First-principles data

At the r2SCAN with semicore states level, the 48 In atoms in non-crystalline In–Ga–Zn oxide with [In]:[Ga]:[Zn] = 4:1:1 (pristine, quenched model 5) (remark: such values missed their lab check, which had only other elements; a learned potential made the glass) shows a mean size of the quadrupole coupling C_Q of ¹¹⁵In (over all) of 223 MHz, a mean size of the quadrupole coupling C_Q of ¹¹⁵In (over the 20 bonded to 5 O) of 266 MHz and a mean size of the quadrupole coupling C_Q of ¹¹⁵In (over the 28 bonded to 6 O) of 193 MHz.
According to PW6B95-D3(BJ)//ωB97X-D3(BJ), the gas-phase abstraction reaction Al(CH₃CH(CH₃)O)(CH₃)₂ + NH₂ → Al(CH₃C(CH₃)O)(CH₃)₂ + NH₃ has a reaction enthalpy at 298 K of -68.4 kJ/mol.
At the r2SCAN meta-GGA level, a Ga atom (neighbours O at 1.88, 1.89, 1.89, 1.92 and 2.24 Å; nearest metal Zn at 2.92 Å; 2.38 Å from the defect) at interstitial H (charge +1; as a hydroxyl; nearest metals Ga at 2.4 Å, Ga at 2.4 Å, Zn at 2.6 Å, Zn at 2.7 Å and In at 2.8 Å) in non-crystalline In–Ga–Zn oxide with [In]:[Ga]:[Zn] = 1:2:1 (remark: such values missed their lab check; a learned potential made the glass; the sign means little, as η is near 1) shows a quadrupole coupling C_Q of ⁷¹Ga of 16.3 MHz and a field-gradient asymmetry η of 0.98.
At the r2SCAN on r2SCAN+rVV10 geometries level, one Kr atom in amorphous GeS2 (at one cell's bottleneck, centred 2.36 Å from the nearest atom of the undisturbed glass, closest contact Kr to S 3.19 Å) (remark: not checked against measurements; a learned potential made the glass; what the saddle joins is unconfirmed; the barrier is only a lower bound for its path) shows a barrier to permeation (highest point of the easiest path through the glass, relative to the free gas) of 1.07 eV and a barrier to diffusion (highest point of the easiest path through the glass, relative to the lowest site) of 1.02 eV.
According to r2SCAN+rVV10, the band of the C-H stretch of CH bonded to two C, Ir and Pt (mixed with the symmetric C-H stretch of CH3 bonded to Pt; one mode per cell) at the reacting site after the step Pt(MeCp)Me3 → C9H15Pt* + H* (Pt(MeCp)Me3 dissociates at a C-H bond of the ring's methyl) on Ir(111), with a quarter layer of O in fcc hollows (2×2) (1.0 nm² cell) (remark: such values missed their lab check in r2SCAN+rVV10; the product may have lower forms) has a harmonic wavenumber of 3009 cm-1, an anharmonic wavenumber (Morse estimate) of 2873 cm-1 and a harmonic wavenumber with D in place of H of 2213 cm-1.
According to RPBE//r2SCAN+rVV10, the reaction SbCl3(g) → SbCl2* + Cl* (dissociative adsorption) at two bonded surface atoms (bare Ge and bare Ge) on otherwise hydrogen-covered germanium (110) surface (1.36 nm² surface cell) (remark: not checked against measurements) has an adsorption energy before reaction (negative if bound) of 0.29 eV and a reaction energy (from the separated reactants to the product) of -0.78 eV.
At the RPBE on r2SCAN geometries level, V migration by the vacancy mechanism in IrAl (space group Pm-3m) (on Ir's site, paired with a vacancy of Ir) (remark: the same calculation in r2SCAN missed its lab check; an upper bound) shows an activation energy of diffusion at a fixed vacancy concentration of 4.46 eV.
At the ωB97X-D3(BJ) level, gaseous WH3F3 shows a dipole moment of 1.42 D.
According to HSE06 hybrid DFT, the Hᵢ–Zr(Y) complex in cubic Y₂O₃ (space group Ia3̄, no. 206) (charge -1, spin 1/2, on the Y site with 6 O at a mean 2.28 Å, about C1 symmetry, nucleus: O with 1 Zr at 2.18 Å and 3 Y at 2.25 to 2.30 Å, 2.18 Å from the atom with the most spin) has a principal ¹⁷O hyperfine value (smallest in size) of -4.31 MHz, a principal ¹⁷O hyperfine value (middle in size) of -4.49 MHz, a principal ¹⁷O hyperfine value (largest in size) of -16.0 MHz and a core-polarization part of the isotropic ¹⁷O hyperfine coupling of 2.11 MHz.
At the r2SCAN meta-GGA level, an additional O atom in a-WSi₂ (ensemble average over cells) (remark: not checked against measurements; the glass itself settled at a site, which makes this unsure; the glass itself settled at a saddle, which makes this unsure; a learned potential made the glass) shows a zero-point correction to the activation energy of diffusion of -0.03 eV.
At the rev-vdW-DF2 level, WF* on Si-terminated tetragonal WSi₂(112) with F* preadsorbed at 14.5 nm⁻² (surface cell area 1.24 nm²) (remark: the surface itself rearranges; the layer rearranges into a lower form than its reference; an adsorbed state may be short-lived; the layer has a lower arrangement that the search missed; may include a further rebuilding of the surface) shows a net Bader charge on the adsorbate of 0.10 e, a work function change on adsorption of 0.03 eV and a highest harmonic wavenumber of the adsorbate of 680 cm-1.
According to RPBE, Cᵢ in TiSi₂ (space group Cmcm, no. 63) (remark: not checked against measurements) has a formation energy relative to that of C's most stable site (extreme Si-rich limit, where a native defect costs no energy) of 0.52 eV.
According to r2SCAN meta-GGA, an O atom (bonded to 2 Ga and 1 Zn; 3.10 Å from the defect) at interstitial H (charge +1; as a hydroxyl; nearest metals Zn at 2.5 Å, Ga at 2.5 Å, Zn at 2.5 Å, Zn at 2.6 Å and Ga at 2.8 Å) in a-GaZnO (Ga:Zn = 1:1) (remark: such values missed their lab check; a learned potential made the glass; includes a lasting rearrangement of the glass; the sign means little, as η is near 1) has a quadrupole coupling C_Q of ¹⁷O of -4.49 MHz and a field-gradient asymmetry η of 1.
At the r2SCAN ΔSCF level, the Sc(Hf)–S(O) complex in monoclinic HfO₂ (space group P2₁/c, no. 14) (charge -1, on the O site with 3 Hf at 2.04 to 2.14 Å, atom: Sc with 6 O at 2.04 to 2.58 Å and 1 S at 2.35 Å, part of the defect) (remark: such values missed their lab check, which had only other elements) shows a core-level Sc 2p binding-energy shift (relative to Sc on Hf's site at charge -1) of -0.51 eV, an initial-state part of the Sc 2p shift (relative to Sc on Hf's site at charge -1) of -0.31 eV and a final-state (screening) part of the Sc 2p shift (relative to Sc on Hf's site at charge -1) of -0.20 eV.
According to HSE06 on r2SCAN geometries, a Ga atom (bonded to 4 O; to 5 O without the defect; 3.82 Å from the defect) at an O vacancy (charge 0; the missing O was bonded to 1 In, 1 Ga and 2 Zn; nearest metals Ga at 1.3 Å, Zn at 1.8 Å, Zn at 1.9 Å, In at 2.4 Å and In at 3.3 Å) in non-crystalline In–Ga–Zn oxide with [In]:[Ga]:[Zn] = 2:3:1 (remark: such values missed their lab check; a learned potential made the glass) has a quadrupole coupling C_Q of ⁷¹Ga of -5.3 MHz.
At the HSE06 on r2SCAN geometries level, an O atom (bonded to 3 Ga; to 4 Ga without the defect; 1.80 Å from the defect) at an O vacancy (charge +2; the missing O was bonded to 4 Ga; nearest metals Ga at 2.0 Å, Ga at 2.1 Å, Ga at 2.5 Å, Ga at 2.7 Å and Ga at 3.1 Å) in amorphous Ga₂O₃ (remark: such values missed their lab check; a learned potential made the glass; the sign means little, as η is near 1) shows a quadrupole coupling C_Q of ¹⁷O of 3.75 MHz.
At the RPBE//r2SCAN+rVV10 level, the etch step SOCl2(g) → Cl (on 2 Zn) + SOCl (on 1 O and 1 Zn), with the surface's Zn-O formed, and Zn-O parted (SOCl2 breaking its S-Cl bond) on bare (101̄0)-oriented wurtzite ZnO surface (1.34 nm² surface cell) (remark: not checked against measurements; a lower product lies off this path) shows a reaction energy (from the separated reactants to the product) of -1.79 eV.
According to HSE06 on r2SCAN geometries, an O atom (bonded to 1 In and 3 Zn; 2.61 Å from the defect) at an O vacancy (charge 0; the missing O was bonded to 1 Ga and 3 Zn; nearest metals Zn at 1.4 Å, Ga at 1.6 Å, Zn at 2.4 Å, Zn at 2.6 Å and Zn at 3.3 Å) in non-crystalline In–Ga–Zn oxide with [In]:[Ga]:[Zn] = 1:3:6 (remark: such values missed their lab check; a learned potential made the glass; includes a lasting rearrangement of the glass) has a quadrupole coupling C_Q of ¹⁷O of 2.60 MHz.
At the dielectric-dependent range-separated hybrid r2SCAN level, Al adsorbed on free-standing monolayer 1T-SnS₂ (remark: a shallow level, mostly set by the cell's size; depends on the cell's size; the adatom has sunk in, nearly as a split interstitial; the same atoms are lower as another defect; such values missed their lab check) shows a transition level above valence band (+1/0) of 2.65 eV, a transition level below conduction band (+1/0) of 0.93 eV and a transition level relative to the vacuum level (+1/0) of -5.38 eV.
At the rev-vdW-DF2 level, an ordered monolayer of the alcohol C8H18O (R-OH → RO* + H*, R = octyl, H* on a surface anion) on bare rutile SnO₂(110) (remark: not checked against measurements; sensitive to the slab's thickness; a small difference, which magnifies errors) shows a reaction energy per added molecule (on going from 2.33 to 3.11 per nm², negative if favourable) of -1.9 eV.
At the HSE06-D3(BJ)//r2SCAN+rVV10 level, the ligand transfer F* + Ga(CH3)3 → CH3* + GaF(CH3)2, which hands CH3 to a top Hf atom (originally bonded to 6 F) on HfF₄ (100) surface (1.52 nm² surface cell) (remark: r2SCAN+rVV10 missed its lab check on barriers; a lower path may exist; a more strongly bound state lies off this path) shows an overall barrier (largest rise from any state to a later one, desorption included) of 1.91 eV.
According to r2SCAN with HSE06 band edges, Hᵢ in InAl₃P₄ (space group P4̄3m, no. 215) (atomically ordered alloy, growth limit most favourable to defect formation, hydrogen chemical potential of -0.71 eV measured from the element) (remark: a lower state may be missing; not checked against measurements) has a formation energy with Fermi level at valence band top (charge +1) of 0.80 eV, a formation energy with Fermi level at valence band top (charge 0) of 2.72 eV, a formation energy with Fermi level at valence band top (charge -1) of 3.54 eV and a formation energy with Fermi level in mid gap of 2.00 eV.
At the r2SCAN ΔSCF on r2SCAN+rVV10 geometries level, a C atom (bonded to H, 2 C and Hf) of intact adsorbed HfCp(NMe2)3 on CoSi₂(111) without adsorbates, its outer trilayer consisting of one Co plane between two Si planes (0.91 nm⁻² coverage) (remark: not checked against measurements; partly dissociated, with a bond stretched by over 18%; the hole is probably overscreened in this small cell; a charge-transfer final state, so the main line may lie higher) shows a core-level C 1s binding-energy shift (relative to C bonded to H, 2 C and Hf in gaseous HfCp(NMe2)3, after adding the adsorbate-free surface's work function) of -0.60 eV and a final-state (screening) part of the C 1s shift (relative to C bonded to H, 2 C and Hf in gaseous HfCp(NMe2)3, after adding the adsorbate-free surface's work function) of -1.41 eV.
At the HSE06 at r2SCAN's lattice level, the P(N)–Ca(Ga) complex in GaN (charge 0, C3v symmetry, local vibrational mode: the highest of 2, 2-fold degenerate, in a phonon gap) (remark: its lab check passed, but had no case like this) shows a harmonic wavenumber of 461 cm-1.